Relaxed structures from a DFT study of interstitial H near the interface of amorphous HfO2 on amorphous In2O3

They can include metastable forms and reference structures, such as a clean host or a free molecule. Learned potentials proposed many of the starting structures, and made any amorphous part.

A periodic cell (HHf40In52O158, charge -1), relaxed in r2SCAN:
251
Lattice="11 0 0 0 11 0 0 0 26.2338" pbc="T T T"
O 10.911 9.52 0.046
Hf 7.732 8.206 0.212
O 5.882 9.534 0.219
Hf 5.48 5.584 0.296
O 9.527 7.177 0.253
O 0.007 4.622 0.427
In 9.86 0.277 0.606
O 1.099 0.863 0.58
O 3.841 6.593 0.612
O 7.756 0.908 0.735
In 1.773 5.794 0.725
O 2.735 3.747 0.999
O 2.843 9.713 1.139
In 5.754 0.409 1.373
In 0.791 2.954 1.429
O 3.799 1.331 1.587
In 4.418 8.404 1.569
O 6.498 7.338 1.712
O 8.693 9.387 1.671
O 9.934 2.021 1.862
In 7.96 2.911 2.039
In 10.708 8.425 1.986
O 5.568 4.703 2.071
O 1.475 7.351 2.203
In 2.159 0.187 2.475
O 6.117 2.085 2.622
In 4.193 3.146 2.684
O 1.045 4.828 2.896
O 8.267 4.777 3.008
O 5.619 10.137 3.114
O 0.231 10.246 3.16
O 1.404 2.002 3.299
In 7.474 9.143 3.315
In 6.516 5.969 3.456
O 4.27 7.547 3.514
In 10.167 5.363 3.635
O 9.879 7.458 3.71
In 10.306 1.416 3.878
In 2.377 6.516 3.885
O 8.273 2.014 4.062
O 3.5 4.578 4.182
In 6.358 0.982 4.546
O 2.748 10.586 4.481
O 4.351 2.084 4.597
O 7.088 7.608 4.579
O 10.435 3.437 4.678
In 1.576 3.658 4.693
O 7.922 10.441 4.869
In 4.312 9.088 4.985
In 0.905 9.714 5.196
O 6.479 5.021 5.404
O 2.293 8.099 5.404
In 8.359 3.572 5.532
O 1.26 5.626 5.611
O 10.688 0.508 5.692
In 8.922 7.518 5.658
In 4.845 3.756 5.789
O 9.287 5.496 5.759
In 3.263 0.935 6.091
O 5.157 10.814 6.055
O 6.73 2.394 6.203
O 10.357 8.882 6.444
O 1.834 2.596 6.48
In 8.973 10.559 6.622
O 4.703 8.026 6.801
In 6.059 6.338 7.146
In 2.692 6.755 7.069
In 10.789 4.977 7.155
O 4.22 5.24 7.175
O 7.636 7.855 7.284
O 4.268 2.386 7.415
O 9.697 3.067 7.372
O 1.886 10.866 7.399
In 0.339 1.521 7.528
In 6.005 1.334 7.847
O 7.408 10.754 8.037
O 1.649 5.041 8.174
In 5.851 9.226 8.215
O 10.113 0.011 8.371
O 10.242 6.623 8.408
In 2.957 3.525 8.519
O 7.394 5.058 8.556
In 0.124 8.935 8.559
O 1.812 7.723 8.665
O 4.597 10.941 8.881
In 8.277 7.005 9.164
O 5.957 7.314 9.174
In 8.708 3.353 9.284
O 1.583 2.028 9.396
In 2.494 0.048 9.474
O 6.753 2.359 9.507
O 9.385 8.791 9.742
O 10.507 4.286 9.775
In 0.864 6.033 9.828
In 8.587 10.756 9.972
O 4.055 4.254 10.093
In 6.072 4.406 10.124
O 1.025 9.848 10.336
O 6.545 9.723 10.407
O 9.381 1.697 10.657
In 5.335 0.374 10.875
H 4.329 2.034 11.109
In 0.352 2.902 11.068
In 5.719 7.779 11.233
O 7.882 4.151 11.255
O 7.938 7.156 11.272
O 3.601 7.333 11.304
O 1.643 4.728 11.495
O 0.532 7.191 11.512
O 3.334 10.807 11.478
O 5.759 5.687 11.83
In 9.707 8.221 11.842
In 2.149 8.744 11.753
In 3.653 5.296 11.97
O 8.938 10.209 12.072
O 6.686 0.894 12.34
In 8.153 2.415 12.337
O 1.074 1.629 12.677
In 3.29 1.783 12.679
O 10.241 3.686 12.811
In 7.763 5.659 12.79
In 0.266 5.534 13.015
In 10.531 0.065 13.153
O 4.248 3.59 13.197
O 5.782 8.678 13.171
O 0.143 9.113 13.348
O 9.53 6.76 13.449
In 7.225 10.149 13.395
O 3.014 8.908 13.653
O 9.25 1.555 13.937
O 7.126 3.411 14.038
O 4.016 6.038 14.218
O 1.438 4.128 14.322
O 3.719 0.909 14.504
Hf 0.132 2.69 14.555
O 6.799 5.94 14.606
Hf 4.481 8.053 14.739
Hf 5.317 4.292 14.774
O 0.82 6.579 14.778
O 8.653 9.214 14.785
In 2.216 10.415 14.802
O 0.506 0.587 15.059
Hf 10.461 8.083 15.143
O 6.892 0.385 15.16
Hf 7.929 2.254 15.568
O 9.647 3.655 15.597
Hf 2.401 5.546 15.564
O 1.173 8.91 15.809
O 6.124 8.406 15.857
O 3.549 3.87 15.959
O 3.825 9.779 16.125
Hf 4.897 0.62 16.188
O 5.883 2.641 16.218
O 9.271 6.566 16.307
Hf 7.163 6.851 16.422
O 3.324 7.219 16.365
Hf 8.082 10.132 16.539
O 9.128 0.898 16.564
O 0.868 2.466 16.594
O 5.671 5.395 16.695
O 10.065 9.51 16.956
Hf 9.404 4.756 17.267
Hf 0.073 0.771 17.378
O 8.014 3.274 17.429
O 1.704 5.094 17.401
Hf 2.29 8.579 17.425
O 6.223 10.731 17.476
O 3.638 1.205 17.602
Hf 2.546 3.15 17.65
O 7.846 8.403 17.772
O 1.524 10.456 17.933
Hf 6.218 4.029 17.976
O 7.647 5.643 18.232
O 0.66 7.542 18.178
O 4.388 3.46 18.559
O 10.588 4.476 18.802
Hf 9.917 8.651 18.816
O 8.445 10.435 18.824
O 10.089 1.566 19.03
O 1.499 1.714 18.963
Hf 6.551 9.705 19.138
O 3.189 9.075 19.255
Hf 2.919 0.195 19.391
Hf 1.194 5.862 19.391
O 5.835 7.866 19.412
O 3.142 6.3 19.594
O 2.122 3.932 19.652
O 9.084 7.19 19.901
O 4.971 10.792 19.9
Hf 0.241 2.956 20.131
O 6.131 4.502 20.071
Hf 7.156 6.422 20.204
O 10.48 9.907 20.268
Hf 8.942 0.626 20.428
Hf 4.087 3.7 20.525
O 7.208 1.821 20.594
Hf 4.032 7.677 20.557
O 0.533 7.44 20.707
O 3.653 1.739 20.807
O 7.177 10.261 21.067
O 0.285 4.944 21.202
O 1.927 10.773 21.223
O 9.587 2.513 21.328
O 8.421 5.164 21.309
Hf 5.628 0.805 21.546
O 5.503 6.661 21.556
Hf 7.45 3.509 21.829
Hf 0.856 9.122 21.763
Hf 9.898 6.563 21.856
O 1.09 2.501 22.005
O 3.205 4.755 21.988
O 7.821 7.632 21.979
O 5.38 2.881 22.145
O 2.798 8.061 22.098
O 9.333 0.15 22.371
O 10.027 8.554 22.665
O 4.265 10.94 22.729
Hf 2.483 1.088 22.831
Hf 8.057 9.585 22.885
Hf 1.319 4.478 23.039
O 6.483 4.784 23.231
Hf 10.246 1.815 23.275
O 0.599 6.464 23.28
Hf 6.573 6.798 23.406
O 6.794 0.332 23.51
O 8.22 2.769 23.487
Hf 4.45 4.431 23.62
O 6.194 8.832 23.653
O 0.822 0.615 23.814
O 3.007 2.846 23.825
O 9.127 6.323 23.893
O 1.175 9.046 23.856
O 10.748 3.686 24.017
O 4.634 6.446 24.076
Hf 2.659 7.328 24.068
O 2.531 5.259 24.488
Hf 5.062 10.322 24.542
Hf 10.49 7.898 24.713
O 8.614 9.068 24.812
O 3.157 0.453 24.874
O 3.556 8.945 24.918
O 9.382 1.135 25.003
Hf 7.46 1.803 25.103
In 9.419 4.815 25.354
O 4.972 3.933 25.528
O 6.903 6.594 25.482
O 5.505 1.18 25.564
Hf 1.829 10.099 25.597
O 1.303 7.394 25.652
In 3.55 2.277 25.882
O 7.897 3.597 26.169

A periodic cell (HHf40In52O158, charge -1), relaxed in r2SCAN:
251
Lattice="11 0 0 0 11 0 0 0 26.2338" pbc="T T T"
O 10.892 9.513 0.028
O 9.525 7.16 0.244
Hf 7.722 8.177 0.202
O 5.86 9.505 0.24
Hf 5.557 5.525 0.326
O 0.01 4.608 0.423
O 3.886 6.513 0.549
In 9.855 0.268 0.61
O 1.086 0.849 0.581
In 1.809 5.749 0.603
O 7.747 0.897 0.739
O 2.732 3.717 0.999
O 2.818 9.69 1.129
In 5.745 0.379 1.386
In 0.784 2.949 1.446
In 4.371 8.338 1.471
O 3.79 1.3 1.594
O 6.503 7.249 1.666
O 8.679 9.354 1.665
O 9.924 2.009 1.875
In 10.714 8.364 1.936
In 7.946 2.887 2.05
O 5.575 4.644 2.101
O 1.485 7.275 2.118
In 2.141 0.166 2.465
O 6.109 2.048 2.637
In 4.189 3.093 2.707
O 1.037 4.776 2.92
O 8.275 4.755 3.003
O 0.214 10.207 3.114
O 5.629 10.15 3.173
O 1.395 1.973 3.305
In 7.481 9.149 3.318
O 4.248 7.504 3.424
In 6.521 5.933 3.459
In 10.168 5.337 3.647
O 9.949 7.444 3.72
In 2.356 6.453 3.821
In 10.297 1.405 3.89
O 8.26 1.99 4.077
O 3.502 4.514 4.193
O 7.116 7.58 4.531
O 2.717 10.571 4.488
In 6.356 0.94 4.57
O 4.371 2.003 4.64
O 10.423 3.407 4.705
In 1.564 3.62 4.712
In 4.255 9.041 4.883
O 7.915 10.416 4.904
In 0.853 9.655 5.121
O 2.249 8.058 5.314
O 6.473 4.985 5.413
In 8.353 3.55 5.548
O 1.257 5.596 5.603
In 8.935 7.51 5.644
O 10.703 0.483 5.692
O 9.277 5.484 5.746
In 4.843 3.71 5.804
In 3.255 0.875 6.134
O 5.13 10.666 6.121
O 6.73 2.35 6.226
O 10.352 8.884 6.449
O 1.848 2.564 6.488
In 8.975 10.56 6.649
O 4.644 7.91 6.666
In 2.667 6.723 7.014
In 10.768 4.988 7.163
O 4.209 5.187 7.195
In 6.042 6.316 7.16
O 7.604 7.872 7.213
O 4.261 2.343 7.444
O 9.676 3.084 7.394
In 0.347 1.529 7.543
O 1.892 10.863 7.48
In 6.027 1.373 7.924
In 5.754 9.294 7.927
O 7.39 10.75 8.064
O 1.633 5.038 8.167
O 10.104 0.053 8.38
O 10.204 6.631 8.394
In 2.974 3.551 8.524
O 7.339 5.147 8.588
O 1.798 7.718 8.605
In 0.175 9.009 8.553
O 4.65 10.931 8.935
In 8.252 7.116 9.132
O 5.939 7.551 9.12
In 8.712 3.419 9.314
O 1.594 2.062 9.412
In 2.539 0.099 9.529
O 6.769 2.425 9.54
O 9.417 8.845 9.719
O 10.514 4.322 9.79
In 0.853 6.071 9.807
In 8.585 10.798 10.001
O 4.048 4.307 10.101
In 6.064 4.436 10.169
O 1.067 9.873 10.342
O 9.382 1.758 10.658
O 6.654 9.865 10.708
In 5.368 0.473 10.925
H 4.337 2.095 11.076
In 0.367 2.931 11.072
O 7.929 7.238 11.242
In 5.699 7.901 11.197
O 7.882 4.23 11.279
O 3.587 7.399 11.287
O 1.644 4.771 11.497
O 0.522 7.217 11.497
O 3.351 10.891 11.531
O 5.745 5.792 11.794
In 9.713 8.268 11.825
In 2.123 8.771 11.798
In 3.647 5.367 11.973
O 9.006 10.272 12.078
O 6.689 1.048 12.418
In 8.204 2.505 12.371
O 1.08 1.665 12.694
In 3.294 1.838 12.695
O 10.243 3.71 12.813
In 7.722 5.775 12.777
In 0.253 5.565 13.004
In 10.554 0.091 13.194
O 4.274 3.634 13.176
O 5.798 8.684 13.198
O 0.186 9.134 13.334
In 7.219 10.204 13.297
O 9.521 6.806 13.432
O 3.042 8.931 13.668
O 9.272 1.593 13.963
O 7.144 3.476 14.084
O 4.003 6.063 14.207
O 1.444 4.156 14.311
O 3.722 0.952 14.518
Hf 0.143 2.719 14.564
O 6.748 6.013 14.594
Hf 4.514 8.071 14.742
O 8.667 9.262 14.735
Hf 5.322 4.32 14.778
O 0.807 6.598 14.774
In 2.24 10.441 14.808
O 6.892 0.398 15.15
O 0.525 0.61 15.079
Hf 10.456 8.114 15.131
Hf 7.931 2.262 15.572
O 9.659 3.677 15.606
Hf 2.398 5.572 15.556
O 1.178 8.932 15.795
O 6.147 8.447 15.884
O 3.549 3.895 15.953
O 3.837 9.8 16.131
Hf 4.911 0.642 16.186
O 5.882 2.652 16.229
O 9.255 6.581 16.291
Hf 7.16 6.868 16.43
O 3.333 7.233 16.369
Hf 8.072 10.132 16.503
O 9.128 0.898 16.566
O 0.868 2.494 16.599
O 5.679 5.402 16.696
O 10.052 9.493 16.925
Hf 9.405 4.774 17.264
Hf 0.072 0.796 17.374
O 8.023 3.285 17.433
O 1.702 5.111 17.396
Hf 2.286 8.594 17.41
O 6.236 10.76 17.479
O 3.639 1.222 17.603
Hf 2.55 3.171 17.646
O 7.853 8.416 17.775
O 1.508 10.472 17.93
Hf 6.223 4.033 17.976
O 7.647 5.654 18.233
O 0.657 7.555 18.165
O 4.388 3.48 18.558
O 10.588 4.492 18.801
Hf 9.908 8.665 18.8
O 8.458 10.443 18.822
O 10.085 1.584 19.033
O 1.496 1.732 18.96
Hf 6.561 9.72 19.127
O 3.182 9.094 19.238
Hf 2.917 0.213 19.376
Hf 1.194 5.876 19.38
O 5.838 7.88 19.388
O 3.142 6.31 19.586
O 2.121 3.946 19.65
O 9.083 7.206 19.898
O 4.968 10.795 19.898
Hf 0.237 2.97 20.129
O 6.136 4.504 20.071
Hf 7.157 6.432 20.193
O 10.48 9.919 20.26
Hf 8.943 0.634 20.427
Hf 4.085 3.716 20.523
Hf 4.032 7.7 20.527
O 7.207 1.829 20.596
O 0.531 7.446 20.693
O 3.657 1.752 20.797
O 7.176 10.271 21.066
O 0.279 4.949 21.201
O 1.924 10.792 21.216
O 9.583 2.523 21.335
O 8.42 5.172 21.302
Hf 5.621 0.816 21.534
O 5.497 6.67 21.518
Hf 0.851 9.136 21.739
Hf 7.447 3.519 21.828
Hf 9.901 6.566 21.843
O 1.087 2.509 22.004
O 3.195 4.759 21.995
O 7.813 7.637 21.98
O 5.374 2.89 22.147
O 2.8 8.091 22.067
O 9.329 0.155 22.375
O 10.023 8.558 22.652
O 4.263 10.954 22.73
Hf 2.472 1.094 22.828
Hf 8.052 9.589 22.881
Hf 1.315 4.48 23.034
O 6.472 4.797 23.219
Hf 10.237 1.824 23.279
O 0.632 6.482 23.251
Hf 6.526 6.816 23.375
O 6.792 0.34 23.523
O 8.208 2.781 23.497
Hf 4.447 4.428 23.621
O 6.179 8.846 23.646
O 0.814 0.631 23.82
O 3.002 2.847 23.826
O 1.171 9.066 23.83
O 9.178 6.317 23.889
O 10.744 3.694 24.016
O 4.591 6.459 23.99
Hf 2.648 7.337 24.022
O 2.51 5.259 24.516
Hf 5.049 10.329 24.535
Hf 10.488 7.9 24.689
O 8.601 9.054 24.804
O 3.147 0.448 24.873
O 3.549 8.938 24.913
O 9.373 1.149 25.014
Hf 7.449 1.801 25.105
In 9.413 4.812 25.358
O 6.896 6.582 25.436
O 4.983 3.916 25.519
O 5.497 1.163 25.582
O 1.304 7.418 25.623
Hf 1.811 10.093 25.583
In 3.548 2.265 25.883
O 7.864 3.617 26.184

A periodic cell (HHf40In52O158, charge -1), relaxed in r2SCAN:
251
Lattice="11 0 0 0 11 0 0 0 26.2338" pbc="T T T"
O 10.905 9.489 0.013
Hf 7.742 8.142 0.194
Hf 5.605 5.469 0.314
O 9.545 7.148 0.253
O 5.862 9.464 0.252
O 0.014 4.576 0.405
In 1.832 5.702 0.54
O 3.921 6.442 0.534
In 9.864 0.237 0.598
O 1.098 0.824 0.565
O 7.757 0.871 0.727
O 2.746 3.675 0.987
O 2.819 9.654 1.111
In 5.759 0.337 1.38
In 0.792 2.914 1.419
In 4.359 8.284 1.409
O 3.807 1.261 1.586
O 6.543 7.189 1.655
O 8.688 9.338 1.665
O 9.938 1.977 1.868
In 10.731 8.32 1.899
In 7.959 2.845 2.028
O 5.601 4.6 2.098
O 1.504 7.225 2.078
In 2.152 0.133 2.44
O 6.123 2.014 2.627
In 4.208 3.058 2.69
O 1.037 4.737 2.899
O 8.278 4.683 3.064
O 0.229 10.17 3.092
O 5.673 10.146 3.215
O 1.406 1.934 3.287
In 7.521 9.122 3.332
O 4.268 7.482 3.384
In 6.526 5.907 3.45
In 10.182 5.322 3.634
O 9.981 7.436 3.722
In 2.376 6.418 3.778
In 10.321 1.373 3.884
O 8.278 1.922 4.058
O 3.518 4.485 4.179
In 6.377 0.905 4.545
O 7.143 7.545 4.53
O 2.733 10.527 4.479
O 4.387 1.963 4.633
O 10.435 3.374 4.712
In 1.577 3.592 4.67
In 4.273 9.007 4.852
O 7.915 10.361 4.965
In 0.846 9.591 5.075
O 2.264 8.016 5.281
O 6.448 4.957 5.407
In 8.342 3.53 5.478
O 1.253 5.569 5.561
O 10.724 0.44 5.687
O 9.264 5.46 5.702
In 8.957 7.488 5.662
In 4.83 3.67 5.807
In 3.25 0.84 6.111
O 6.741 2.32 6.202
O 5.158 10.641 6.163
O 1.875 2.534 6.429
O 10.384 8.853 6.469
O 4.642 7.861 6.635
In 9.006 10.514 6.68
In 2.645 6.678 6.981
In 10.757 4.937 7.099
In 6.042 6.281 7.145
O 4.204 5.145 7.226
O 7.593 7.855 7.213
O 4.256 2.29 7.449
O 9.643 3.054 7.372
In 0.366 1.552 7.503
O 1.932 10.846 7.518
In 6.04 1.291 7.848
In 5.752 9.252 7.887
O 1.615 4.998 8.119
O 7.457 10.702 8.191
O 10.194 0.045 8.37
O 10.12 6.519 8.351
In 2.979 3.542 8.523
O 7.281 5.098 8.568
O 1.742 7.646 8.573
In 0.318 9.118 8.568
O 4.744 10.878 8.977
In 8.25 7.114 9.132
O 5.944 7.58 9.142
O 1.527 2.092 9.323
In 8.702 3.451 9.288
In 2.655 0.247 9.533
O 6.657 2.317 9.562
O 9.506 8.855 9.725
O 10.522 4.271 9.799
In 0.783 6.01 9.755
In 8.788 10.851 10.004
O 4.028 4.077 10.196
In 6.023 4.387 10.156
O 1.323 9.901 10.354
O 9.381 1.803 10.593
In 5.558 0.733 10.829
In 0.383 2.872 11.071
O 7.874 4.239 11.202
O 7.884 7.214 11.211
O 3.459 7.297 11.211
In 5.552 7.831 11.224
O 6.288 9.81 11.23
O 3.58 1.022 11.271
O 0.357 7.139 11.435
O 1.631 4.756 11.482
O 5.716 5.743 11.741
In 1.913 8.547 11.817
In 9.584 8.259 11.858
In 3.627 5.33 12.012
O 8.851 10.283 12.066
O 6.719 1.26 12.405
In 8.299 2.587 12.378
O 1.03 1.703 12.739
O 10.213 3.71 12.797
In 7.677 5.741 12.766
In 3.086 2.138 12.957
In 0.212 5.524 12.981
O 4.431 3.64 13.134
H 5.718 8.037 13.139
O 0.089 9.039 13.291
In 6.926 10.317 13.252
O 9.461 6.771 13.447
O 2.964 8.983 13.509
In 10.093 10.81 13.674
O 9.285 1.665 14
O 7.231 3.555 14.071
O 1.526 4.092 14.223
O 3.992 6.07 14.176
O 5.16 10.193 14.299
Hf 0.175 2.667 14.54
O 6.787 5.989 14.623
O 3.369 1.165 14.737
O 8.688 9.387 14.67
In 2.163 10.444 14.726
Hf 5.384 4.363 14.801
O 0.782 6.516 14.751
Hf 4.446 8.256 14.796
O 0.437 0.552 15.129
O 7.041 0.545 15.209
Hf 10.428 7.998 15.155
Hf 2.433 5.546 15.518
Hf 7.969 2.34 15.592
O 9.74 3.716 15.621
O 1.137 8.884 15.721
O 3.589 3.898 15.918
O 6.143 8.367 15.85
Hf 4.947 0.489 15.951
O 5.928 2.713 16.193
O 3.64 9.769 16.21
O 9.252 6.582 16.299
O 3.314 7.239 16.321
O 0.93 2.472 16.55
Hf 7.144 6.839 16.462
Hf 8.089 10.194 16.518
O 9.181 0.919 16.588
O 5.668 5.401 16.733
O 10.019 9.419 16.881
Hf 9.441 4.777 17.278
Hf 0.108 0.817 17.381
O 1.75 5.081 17.374
Hf 2.242 8.587 17.374
O 6.186 10.66 17.406
O 8.077 3.288 17.47
O 3.665 1.148 17.567
Hf 2.625 3.102 17.588
O 7.844 8.41 17.768
Hf 6.247 4.006 17.972
O 1.417 10.406 17.975
O 0.614 7.49 18.121
O 7.661 5.638 18.246
O 4.428 3.428 18.548
O 10.626 4.461 18.798
Hf 9.907 8.635 18.772
O 8.445 10.464 18.776
O 1.519 1.711 18.922
O 10.108 1.57 19.044
Hf 6.563 9.69 19.087
O 3.188 9.06 19.185
Hf 2.96 0.196 19.283
Hf 1.231 5.838 19.341
O 5.852 7.847 19.365
O 2.156 3.906 19.628
O 3.173 6.273 19.576
O 9.088 7.189 19.891
O 4.98 10.743 19.889
Hf 0.271 2.941 20.117
O 6.148 4.478 20.079
Hf 7.165 6.408 20.194
O 10.445 9.888 20.254
Hf 8.961 0.604 20.417
Hf 4.096 3.685 20.504
Hf 4.041 7.693 20.489
O 7.22 1.804 20.59
O 0.55 7.423 20.657
O 3.685 1.714 20.769
O 7.198 10.238 21.046
O 0.308 4.918 21.187
O 1.928 10.768 21.193
O 9.603 2.491 21.335
O 8.446 5.14 21.288
Hf 5.632 0.785 21.506
O 5.5 6.666 21.505
Hf 0.862 9.118 21.705
Hf 7.464 3.494 21.815
Hf 9.93 6.536 21.815
O 1.111 2.477 21.99
O 3.212 4.728 21.989
O 7.826 7.598 21.983
O 2.816 8.075 22.04
O 5.386 2.857 22.145
O 9.341 0.127 22.375
O 10.037 8.524 22.636
O 4.285 10.924 22.718
Hf 2.486 1.052 22.793
Hf 8.069 9.556 22.861
Hf 1.338 4.446 23.014
O 6.484 4.779 23.201
O 0.67 6.457 23.22
Hf 10.256 1.79 23.266
Hf 6.509 6.799 23.357
O 6.812 0.316 23.523
O 8.226 2.776 23.502
Hf 4.464 4.386 23.604
O 6.191 8.827 23.639
O 0.833 0.599 23.81
O 3.02 2.81 23.811
O 1.183 9.039 23.803
O 9.231 6.28 23.887
O 10.775 3.654 24.004
O 4.587 6.426 23.967
Hf 2.655 7.308 23.983
O 2.516 5.225 24.515
Hf 5.058 10.304 24.519
Hf 10.502 7.866 24.666
O 8.615 9.018 24.792
O 3.162 0.411 24.857
O 3.561 8.901 24.902
O 9.387 1.13 25.009
Hf 7.457 1.762 25.081
In 9.426 4.747 25.318
O 6.909 6.56 25.415
O 5.003 3.873 25.505
Hf 1.818 10.061 25.549
O 5.508 1.124 25.579
O 1.319 7.396 25.601
In 3.559 2.227 25.864
O 7.859 3.603 26.184

A periodic cell (HHf40In52O158, charge -1), relaxed in r2SCAN:
251
Lattice="11 0 0 0 11 0 0 0 26.2338" pbc="T T T"
Hf 7.708 8.173 0.214
O 5.825 9.512 0.242
Hf 5.577 5.523 0.302
O 9.514 7.192 0.266
O 10.958 4.608 0.381
O 3.881 6.488 0.484
O 1.033 0.873 0.563
In 1.791 5.712 0.551
In 9.815 0.267 0.672
O 7.701 0.915 0.751
O 2.681 3.717 0.978
O 2.765 9.717 1.106
In 5.692 0.389 1.396
In 0.716 2.95 1.412
In 4.292 8.33 1.382
O 3.741 1.317 1.586
O 6.467 7.206 1.578
O 8.655 9.404 1.628
O 9.86 2.044 1.91
In 10.73 8.363 1.873
In 7.88 2.933 2.041
O 1.515 7.263 2.038
O 5.562 4.648 2.074
In 2.09 0.193 2.458
O 6.064 2.064 2.635
In 4.171 3.116 2.683
O 0.941 4.762 2.871
O 0.177 10.207 3.026
O 8.159 4.766 3.143
O 5.579 10.206 3.203
O 1.299 1.987 3.291
In 7.494 9.321 3.317
In 6.29 6.089 3.444
O 4.296 7.488 3.366
In 10.107 5.412 3.588
In 2.353 6.471 3.744
O 10.004 7.516 3.698
In 10.227 1.522 3.968
O 8.199 2.073 4.078
O 3.472 4.57 4.128
O 7.104 7.696 4.439
O 2.651 10.61 4.491
In 6.293 1.018 4.595
O 4.301 2.06 4.639
In 1.569 3.632 4.624
In 4.226 9.095 4.814
O 10.388 3.517 4.868
O 7.877 10.532 4.943
In 0.753 9.627 5.015
O 2.23 8.091 5.196
In 8.11 3.791 5.316
O 6.297 5.135 5.383
O 1.263 5.64 5.501
In 8.876 7.627 5.582
O 10.686 0.512 5.709
O 9.17 5.605 5.672
In 4.734 3.766 5.824
In 3.184 0.91 6.14
O 5.077 10.737 6.131
O 6.65 2.514 6.213
O 1.822 2.611 6.424
O 10.327 8.919 6.476
O 4.565 7.97 6.638
In 8.958 10.6 6.692
In 10.753 4.888 6.835
In 2.597 6.776 6.904
O 4.102 5.246 7.221
In 5.949 6.398 7.173
O 7.533 7.97 7.161
O 4.191 2.377 7.486
In 0.31 1.653 7.55
O 1.858 10.949 7.618
O 9.781 3.185 7.654
In 5.672 9.428 7.847
In 6.038 1.496 7.925
O 1.482 5.044 8.094
O 7.385 10.84 8.13
O 10.101 0.158 8.431
O 1.555 7.743 8.414
In 2.928 3.669 8.537
O 9.8 6.044 8.503
In 0.401 9.434 8.535
O 7.194 5.243 8.604
O 4.681 0.001 9.02
In 8.157 7.298 9.076
O 5.932 7.779 9.14
O 1.491 2.195 9.382
In 9.026 4.054 9.415
In 0.622 6.224 9.546
In 2.669 0.394 9.613
O 6.476 2.387 9.74
O 9.593 8.856 9.672
In 8.624 10.902 10.026
O 4.04 4.369 10.11
In 6.067 4.444 10.171
O 1.378 9.981 10.417
O 10.756 4.543 10.547
O 9.359 1.903 10.647
In 5.476 0.89 10.887
O 6.628 10.126 10.966
In 0.37 2.624 11.17
O 7.893 7.381 11.213
O 3.607 7.485 11.247
In 5.7 8.059 11.202
O 7.931 4.354 11.287
O 3.507 1.193 11.409
O 0.609 7.082 11.415
In 9.744 8.268 11.738
O 5.751 5.874 11.761
In 3.681 5.49 11.89
In 2.022 8.646 11.871
O 2.035 4.209 12.001
O 8.983 10.281 12.116
In 8.338 2.634 12.417
O 6.593 1.423 12.569
In 0.252 5.343 12.683
In 7.664 5.907 12.765
O 0.882 1.413 12.88
H 5.458 2.669 13.003
O 10.274 3.565 13.003
In 2.885 2.38 13.082
O 4.778 3.377 13.196
O 5.86 8.701 13.249
O 0.221 8.981 13.209
In 7.088 10.404 13.167
O 9.562 6.736 13.307
O 3.123 9.02 13.603
In 10.326 10.831 13.6
O 9.178 1.53 14.052
O 4.047 5.927 14.133
O 7.275 3.642 14.203
O 1.663 3.715 14.47
O 0.883 6.311 14.492
O 3.623 1.037 14.607
O 6.732 6.16 14.619
Hf 0.105 2.555 14.707
Hf 4.572 8.075 14.752
O 8.979 9.292 14.849
In 2.233 10.438 14.81
Hf 5.472 4.434 14.901
Hf 10.516 7.797 14.952
O 6.916 0.338 15.141
O 0.477 0.48 15.268
Hf 2.436 5.437 15.491
Hf 7.934 2.26 15.621
O 9.68 3.63 15.694
O 1.111 8.765 15.705
O 6.151 8.436 15.95
O 3.689 3.895 15.987
O 3.855 9.743 16.068
Hf 4.925 0.65 16.171
O 9.313 6.525 16.23
O 5.93 2.625 16.259
O 3.33 7.163 16.259
Hf 7.225 6.907 16.502
O 9.13 0.953 16.623
Hf 8.186 10.158 16.568
O 0.87 2.419 16.712
O 5.771 5.412 16.758
O 10.18 9.764 17.238
Hf 9.419 4.737 17.311
O 1.722 5.061 17.341
Hf 2.299 8.538 17.334
Hf 0.08 0.689 17.506
O 8.042 3.261 17.522
O 6.249 10.729 17.463
O 3.692 1.205 17.627
Hf 2.573 3.102 17.646
O 8.01 8.416 17.747
O 1.669 10.437 17.829
Hf 6.267 4.018 18.053
O 0.692 7.496 18.119
O 7.707 5.66 18.272
O 4.423 3.457 18.57
O 10.62 4.473 18.814
Hf 10.031 8.634 18.893
O 8.386 10.483 18.891
O 1.507 1.63 19.032
O 10.071 1.587 19.094
Hf 6.548 9.718 19.132
O 3.217 9.02 19.168
O 5.879 7.841 19.333
Hf 2.951 0.148 19.371
Hf 1.226 5.833 19.35
O 2.134 3.889 19.611
O 3.171 6.248 19.569
O 9.058 7.23 19.948
O 4.97 10.755 19.919
Hf 0.248 2.935 20.148
O 6.154 4.496 20.104
Hf 7.17 6.434 20.234
O 10.529 9.963 20.284
Hf 8.914 0.647 20.465
Hf 4.098 3.681 20.528
Hf 4.039 7.669 20.493
O 7.194 1.84 20.62
O 0.499 7.475 20.599
O 3.682 1.724 20.803
O 7.142 10.261 21.104
O 0.317 4.945 21.176
O 1.974 10.74 21.218
O 8.453 5.154 21.309
O 9.579 2.53 21.38
O 5.494 6.687 21.502
Hf 5.625 0.802 21.564
Hf 0.877 9.113 21.747
Hf 9.918 6.554 21.841
Hf 7.463 3.52 21.859
O 1.1 2.485 21.994
O 3.201 4.744 21.971
O 7.803 7.62 22.014
O 2.801 8.065 22.028
O 5.377 2.883 22.173
O 9.307 0.152 22.405
O 10.024 8.552 22.637
O 4.26 10.942 22.739
Hf 2.478 1.081 22.819
Hf 8.041 9.582 22.892
Hf 1.33 4.467 23.012
O 6.467 4.82 23.197
O 0.683 6.498 23.172
Hf 10.23 1.806 23.313
Hf 6.481 6.841 23.383
O 6.782 0.357 23.541
O 8.213 2.818 23.55
Hf 4.447 4.418 23.61
O 6.15 8.865 23.644
O 0.813 0.61 23.814
O 2.992 2.846 23.804
O 1.176 9.06 23.817
O 9.247 6.303 23.89
O 10.764 3.682 23.994
O 4.562 6.459 23.96
Hf 2.629 7.331 24.01
O 2.502 5.249 24.499
Hf 5.026 10.331 24.556
Hf 10.471 7.904 24.685
O 8.575 9.032 24.793
O 3.133 0.462 24.86
O 3.523 8.939 24.921
O 9.361 1.155 25.05
Hf 7.422 1.792 25.124
In 9.378 4.761 25.305
O 6.92 6.572 25.393
O 4.972 3.907 25.497
O 5.466 1.167 25.587
O 1.266 7.381 25.591
Hf 1.771 10.131 25.558
In 3.522 2.28 25.875
O 7.806 3.646 26.192
O 10.868 9.529 26.213
